ωB97M(2)//PBE0-D3(BJ) gives the gas-phase reaction Se(NHMe)2 → Se(NHMe) + NHMe (remark: not checked against measurements) a ΔH_diss(298 K) of the bond of 217.0 kJ mol⁻¹.
PBE0-D3(BJ)/SMD//B3LYP-D4 gives aqueous silicon–hydrogen bond oxidation in the SiH(GeH3)2–H cluster model of SiGe with H2O2 as the oxidant (reactants plus 3 explicit H2O, etchant conc. 1 M, multistep oxidative route) (remark: this method missed its lab check; in ωB97M-V/SMD it lies below a neighboring minimum, so is no barrier from that side) a ΔG_TS1 vs. isolated reactants (Si–O bond making plus 2 H transfers, T = 25 °C) of 94.4 kJ mol⁻¹.